Computed values

Zr3Ti3Sn2P [P-62m] | GGA-PBEsol | volume: 19 Å³/atom
TiIn3 [I4/mmm] | LDA | volume: 20 Å³/atom